Task: estimate the r2SCAN result for a neutral germanium-site vacancy (site 4 of 14) in SnGe<sub>14</sub>Si (space group R3m) (cell size N<sub>atoms</sub> = 48).
Answer: largest spin moment on one atom 0.000 μB